Calculations on Mo replacing Si at the Σ11 (113)[1-10] STGB in fluorite-structure CoSi2 (solute at the most compressed Si site of the GB, 1 atom per 0.94 nm²) with r²SCAN (remark: not checked against measurements; the solute relaxes over 1 Å off that site) yield a ΔE_seg from a substitutional site in bulk CoSi2 (negative = attractive) of 0.22 eV.

Calculations on Co replacing Si at the coincidence-lattice interface between Si-terminated CoSi2(111) and β-Si3N4(0001) (antisite areal density 1/0.49 nm⁻², 4:1 coincidence-site supercell, twisted by 0°, with -1.2% and -1.2% strain on Si3N4) with r²SCAN (remark: not checked against measurements; an idealized interface, with no sites tried inside the Si3N4; the antisite atom relaxes over 1 Å off that site) yield a segregation energy at the most stable site, relative to a substitutional site in bulk CoSi2 (negative = favorable segregation) of -0.03 eV.

Calculations on Co substituting for Si at the coincidence interface of Si-terminated CoSi2(111) with two sheets of graphene (substituting on the most open Si site, one antisite atom per 1.10 nm², matched at 3:7 surface cells, rotated by 10.9°, graphene strained by 0.1% and 0.1%) with r2SCAN+rVV10 (remark: not checked against measurements; an idealized interface, with no sites tried inside the graphene; the antisite atom relaxes over 1 Å off that site) yield a ΔE_seg from a substitutional site in bulk CoSi2 (negative = attractive) of -0.91 eV.

Calculations on Cl substituting for Co at the coincidence interface of Si-terminated CoSi2(111) with Ru(0001) (substituting on the most compressed Co site, one solute atom per 0.86 nm², matched at 7:13 surface cells, rotated by 5.2°, Ru strained by 2% and 2%) with r²SCAN (remark: not checked against measurements; an idealized interface, with no sites tried inside the Ru; the solute relaxes over 1 Å off that site) yield a ΔE_seg from a substitutional site in bulk CoSi2 (negative = attractive) of 0.17 eV.

Calculations on substitutional Al on the Si site at the Si-terminated CoSi2(111)/Ti(0001) coincidence interface (one solute atom per 0.86 nm², with Ti strained -2.2% and -2.2% to fit a 7:12 surface-cell match at 10.9° rotation) with r²SCAN (remark: not checked against measurements; an idealized interface, with no sites tried inside the Ti; the partner has distorted; the host has moments that may be an artifact; the interface was relaxed in a higher electronic state) yield a segregation energy at the most stable site, relative to a substitutional site in bulk CoSi2 (negative = favorable segregation) of -0.36 eV.

With r²SCAN, we obtain for Cl substituting for Co at the coincidence interface of Si-terminated CoSi2(111) with N-terminated WC-type TaN(0001) (substituting for Co 1.9 Å from the interface plane, one solute atom per 0.86 nm², matched at 7:12 surface cells, rotated by 10.9°, TaN strained by -2.2% and -2.2%) (remark: not checked against measurements; an idealized interface, with no sites tried inside the TaN; a lower structure may exist; the clean interface may be only metastable) a ΔE_seg from a substitutional site in bulk CoSi2 (negative = attractive) of -1.59 eV.

Calculations on As substituting for Si at the coincidence interface of Si-terminated CoSi2(111) with Si-terminated 3C-SiC(111) (substituting on the most compressed Si site, one solute atom per 1.10 nm², matched at 9:13 surface cells, rotated by 13.9°, SiC strained by 1.5% and 1.5%) with r²SCAN (remark: not checked against measurements; an idealized interface, with no sites tried inside the SiC) yield a ΔE_seg from a substitutional site in bulk CoSi2 (negative = attractive) of 0.22 eV.

With r²SCAN, we obtain for Cl substituting for Co at the coincidence interface of Si-terminated CoSi2(111) with N-terminated wurtzite AlN(000-1) (substituting for Co 1.2 Å from the interface plane, one solute atom per 1.10 nm², matched at 9:13 surface cells, rotated by 13.9°, AlN strained by 0.7% and 0.7%) (remark: not checked against measurements; an idealized interface, with no sites tried inside the AlN) a ΔE_seg from a substitutional site in bulk CoSi2 (negative = attractive) of -1.28 eV.

Calculations on Co substituting for Si at the coincidence interface of Si-terminated CoSi2(111) with bcc Ta(110) (substituting on the most compressed Si site, one antisite atom per 1.22 nm², matched at 5:8 surface cells, rotated by 24.7°, Ta strained by 0.5% and -1.5%) with r²SCAN (remark: not checked against measurements; an idealized interface, with no sites tried inside the Ta; the antisite atom relaxes over 1 Å off that site) yield a ΔE_seg from a substitutional site in bulk CoSi2 (negative = attractive) of 0.20 eV.